compound & space group & case & theory & formation energy [eV/atom] \\
\hline
SrBe2SiO5 & P31c & - & r2SCAN meta-GGA & -2.97 \\
ordered Rb$_{0.5}$K$_{0.5}$AlTaO$_3$F$_3$ & Imm2 & - & r2SCAN meta-GGA & -3.36 \\
MgTi3V2Si2O16 & P-4 & - & r2SCAN meta-GGA & -2.93 \\
Mo$_3$NH$_3$ & R-3m & non-spin-polarized & r2SCAN meta-GGA & -0.09 \\
HfZr3Fe4Ge2Si2 & Pmm2 & - & r2SCAN meta-GGA & -0.64 \\
rhombohedral HgTiO$_3$ & R3c & - & HSE06 hybrid DFT & -1.94 \\
C3AsN3F8 & C2/c & - & HSE06+D3 & -1.29 \\
K8Tl3MgTaO3F12 & I4mm & - & r2SCAN meta-GGA & -2.78 \\
MgRuSi & P-62m & - & r2SCAN meta-GGA & -0.46 \\
ZrPt27Au17B6 & P3m1 & - & DFT-LDA & -0.14 \\
Ti33Ge2Si13 & I422 & - & r2SCAN meta-GGA & -0.63 \\
Ca$_3$TeSe$_2$ & P-3m1 & - & r²SCAN+rVV10 & -2.18 \\